With r²SCAN, we obtain for trigonal ordered Nb0.5Ta0.5Mo2 (P3m1) a density of states within about 0.2 eV of the Fermi level of 0.462 states/eV per atom, a Drude plasma energy (mean over directions) of 7.205 eV, a Drude plasma energy (in the basal plane) of 7.500 eV, a Drude plasma energy (along c) of 6.573 eV, a resistivity times mean free path, ρλ (mean over directions) of 8.155 10⁻¹⁶ Ω m² and a resistivity times mean free path, ρλ (in the basal plane) of 7.655 10⁻¹⁶ Ω m². Calculations on tetragonal Mg4RhZn (P4/mmm) with r²SCAN yield a density of states within about 0.2 eV of the Fermi level of 0.301 states/eV per atom, a Drude plasma energy (in the basal plane) of 5.766 eV, a resistivity times mean free path, ρλ (mean over directions) of 15.24 10⁻¹⁶ Ω m², a resistivity times mean free path, ρλ (in the basal plane) of 15.87 10⁻¹⁶ Ω m² and a resistivity times mean free path, ρλ (along c) of 14.12 10⁻¹⁶ Ω m².